At the HSE06 hybrid DFT level, Ruddlesden–Popper Cl2Cs2I2Pb shows a unit-cell edge length a of 5.722 Å, a cell length c of 19.38 Å, a ρ_calc of 4.176 g/cm3, a mean NN distance of 3.241 Å and a mean I NN distance of 3.219 Å. Measurements on Cl2Cs2I2Pb (I4/mmm) find a = 5.638, c = 18.879 Å (K2NiF4 type, single crystal, 293 K, single-crystal XRD).

At the r2SCAN meta-GGA level, a substitutional S impurity at the Te site (site 3 of 4) in trigonal SeTeZn2 (P3m1) (1 in 12) shows a theoretical maximum gap around the Fermi energy of 1.057 eV and a theoretical HOMO-LUMO gap of 1.057 eV. Experimentally, undoped ZnSe0.5Te0.5 (alloy, F-43m) has a band gap of 2.3 eV.

At the BEEF-vdW level, the (100) surface of YRh2Zn4 (P42/mnm) (11.0 Å film) shows a work function φ of 4.3 eV.

At the BEEF-vdW level, the (10-10) surface of Mg3La3PdIn2 (P-62m) (6.6 Å film) shows a work function φ of 3.0 eV.

According to optB88-vdW, the (11-20) surface of MgPtO3 (R3c) (10.3 Å film) (remark: doubtful: it includes the strain energy of another functional's geometry) has a surface energy of 2.1 J m-2.

At the HSEsol level, the (010) surface of Ca3Ni2Ga3 (C2/m) (10.2 Å film) shows a theoretical band-gap energy of 0.0 eV.

At the r²SCAN+D3(BJ) level, a substitutional Ta impurity at the Zr site in 1T-zirconium ditelluride (1 in 9) shows a substitutional energy of 2.2 eV.

At the TASK level, an isolated sheet of monoclinic S3TeW2 (P2/m) (2 layers) shows a VBM depth below vacuum of 5.8 eV.

According to DFT (PBEsol), tetragonal lanthanum zinc rhodium germanide (LaZnRhGe2) (I-4m2) has a min. optical phonon freq. at Γ (imag. as negative) of 58.91 cm-1.

At the HSE06 hybrid DFT level, the (10-10) facet of rhombohedral barium gadolinium oxide (BaGdO3) (R-3c) (5.3 Å film) shows an electron affinity (EA) of 3.5 eV.

At the PET-OMat-S (machine-learned potential) level, the (1 1 0) facet of tetragonal hafnium zirconium carbide (HfZr4C5) (I4/mmm) (4.7 Å film) shows a surface energy of 1.6 J m-2.

According to r2SCAN meta-GGA, a substitutional Ge impurity at the Ga site (site 3 of 5) in triclinic Rh-Ga compound Rh3Ga5 (P-1) (1 in 20) has an average DOS within approximately ±0.4 eV of the Fermi level of 0.290 states/eV per atom.

At the HSE06 hybrid DFT level, a (010)-oriented slab of Ru-Ir-Co compound RuIrCo3 (about 7 Å thick (on the ordered crystal's own axes)) (remark: doubtful) shows a work function φ of 4.4 eV.

At the mTASK level, a substitutional Pd impurity at the Mo site in tetragonal barium molybdate (1 in 4) (remark: doubtful) shows a theoretical maximum gap around the Fermi energy of 2.318 eV. In experiments on undoped BaMoO4 (scheelite, I41/a), the optical gap is 4.5 eV (powder, ball-milled 5 h at 500 rpm, crystallite size 24 nm, UV-Vis absorption).

At the mBEEF level, InGa2B2P5 (R3m) (remark: doubtful: it includes the strain energy of another functional's geometry) shows a formation energy of -0.1 eV atom⁻¹.

At the PET-OMat-S+D3(BJ) (machine-learned potential) level, the (11-20) surface of AgAlS2 (R-3m) (12.3 Å film) shows a surface energy of 0.7 J m-2.